{"formula": "gaseous OsO4", "case": "name: osmium tetroxide", "xc": "ωB97X-D3(BJ)", "ZPE [eV]": 0.371, "lowest vibrational frequency in the harmonic approximation [cm^-1]": 351, "highest harmonic frequency [cm^-1]": 1086}
{"formula": "gaseous Os(OH)4", "case": "name: tetrahydroxoosmium", "xc": "ωB97X-D3(BJ)", "remark": "a ground state's spin is unsure", "ZPE [eV]": 1.478}
{"formula": "gaseous SiCl2(NH2)⁻", "case": "singlet, anion of: amidodichlorosilicon", "xc": "ωB97X-D3(BJ)", "ZPE [eV]": 0.776, "lowest vibrational frequency in the harmonic approximation [cm^-1]": 146, "highest harmonic frequency [cm^-1]": 3626}
{"formula": "gaseous MnOBr⁻", "case": "sextet, anion of: bromooxomanganese", "xc": "ωB97X-D3(BJ)", "ZPE [eV]": 0.079}